Calculated properties

HISS run on α-Ge, S_Ge, spin-polarized, total moment 1 μB at charge state +1 and 0 μB at charge state 0 (remark: it has rearranged away from the named sites; this method missed its lab check) finished: (0/+) charge transition level above the VBM = 0.57 eV, (0/+) charge transition level below the CBM = 0.49 eV [experimental value: Ge (Fd-3m): defect level below the conduction band 0.3 eV (for S, donor (+/0), substitutional)]
dielectric-dependent range-separated hybrid r²SCAN run on P_Se point defect in suspended monolayer 1T-HfSe2 (remark: depends on the cell's size; one charge is never the lowest in HSE06 (negative U); such values missed their lab check) finished: (0/+) charge transition level above the VBM = 0.42 eV, (0/+) charge transition level below the CBM = 1.63 eV, position of the +1/0 defect transition level relative to E_vac = -6.07 eV
HSE run on 4H-SiC, (F_C + C_Si) complex, global-minimum configuration found for each charge state (remark: not checked against measurements) finished: (+/2+) charge transition level above the VBM = 1.71 eV, pressure coefficient of the (+2/+1) charge transition level with respect to the valence band edge = 6 meV/GPa, pressure coefficient of the (+2/+1) transition level relative to the conduction band, as depth below the CBM = -4 meV/GPa
dielectric-dependent range-separated hybrid r²SCAN run on vanadium on W's site beside C on S's site in free-standing monolayer 2H-WS2 (remark: such values missed their lab check) finished: (0/+) charge transition level above the VBM = 0.26 eV, (0/+) charge transition level below the CBM = 2.66 eV, position of the +1/0 defect transition level relative to E_vac = -6.17 eV, (-/0) charge transition level above the VBM = 1.26 eV, (-/0) charge transition level below the CBM = 1.67 eV, position of the 0/-1 defect transition level relative to E_vac = -5.17 eV
r²SCAN with HSE06 band edges + a polaron self-interaction correction run on GaAl7N8 (space group Cm), Be on Ga's site, an ordered alloy (remark: the host's gap may be too narrow; this method missed its lab check) finished: (-/0) charge transition level above the VBM = 1.23 eV, (-/0) charge transition level below the CBM = 4.00 eV
HSE run on hexagonal GaN, (V_N + Sc_Ga) complex, total spin moment of 0 μB in the +3 charge state and 1 μB in the +2 charge state, with a metastable structure in the +3 charge state (remark: the pair isn't bound at some charges) finished: (2+/3+) charge transition level above the VBM = 0.17 eV, (2+/3+) charge transition level below the CBM = 3.05 eV
PBEsol on r²SCAN geometries run on interstitial Cu atom in amorphous hydrogenated silicon carbonitride, a-SiCN:H, containing 21 at.% H, mean of per-cell minimum-energy sites (remark: not checked against measurements; the glass is a bond-switching model; the guest binds to a flaw of the glass in some cells; an electronic state is unsure; inside a band) finished: (+/2+) charge transition level above the VBM = -0.64 eV
HISS run on quartz (SiO2) (space group P3221), Pd_Si, spin-polarized, total moment 1 μB at charge state +1 and 2 μB at charge state 0 (remark: the spin is unsure; a lower state was found; this method missed its lab check) finished: (0/+) charge transition level above the VBM = 1.16 eV, (0/+) charge transition level below the CBM = 7.82 eV
r²SCAN+rVV10 on r²SCAN geometries run on an extra Sn atom in amorphous sp²-bonded BN, mean over cells' lowest sites (remark: not checked against measurements; the glass is a bond-switching model; charge or spin leaves the guest in some cells) finished: (+/2+) charge transition level above the VBM = 1.13 eV
r²SCAN+rVV10+SOC run on Ti adatom defect in free-standing monolayer phosphorene (remark: the same atoms are lower as another defect; such values missed their lab check) finished: (0/+) charge transition level above the VBM = 0.29 eV, (0/+) charge transition level below the CBM = 0.74 eV, position of the +1/0 defect transition level relative to E_vac = -4.90 eV
DD-RSH-CAM run on B4C (space group Cm), P_i (remark: a lower state may be missing; this method missed its lab check) finished: (2+/3+) charge transition level above the VBM = 0.79 eV, (2+/3+) charge transition level below the CBM = 3.23 eV, (-/0) charge transition level above the VBM = 2.04 eV, (-/0) charge transition level below the CBM = 1.97 eV, (3-/-) charge transition level above the VBM = 3.57 eV, (3-/-) charge transition level below the CBM = 0.44 eV
DD-r²SCAN run on beta-Si3N4, Rh_Si, spin-polarized, total moment 0 μB at charge state -3 and 1 μB at charge state -4 (remark: one charge is never the lowest (negative U); the spin is unsure; an unsure charge correction) finished: (4-/3-) charge transition level above the VBM = 5.18 eV, (4-/3-) charge transition level below the CBM = 1.77 eV